Calculated properties

* amorphous SiO2 with 4.1 OH per nm², band of the twist of CH2 bonded to C and N (mixed with the wag of CH2 bonded to C and N; one mode per cell) at the reacting site after the step O-H* + (O)2Hf(NEtMe)2* → (O)3Hf(NEtMe)* + HNEtMe (earlier: Hf(NEtMe)4 binds at O-H and loses NEtMe as HNEtMe, then the grafted group loses NEtMe as HNEtMe to another O-H), 1.5 nm² cell: DFT-PBEsol (remark: not checked against measurements; one small patch, and a learned potential made the glass; the product may have lower forms) per-cell infrared absorption intensity for light polarized normal to the surface 0.9 km/mol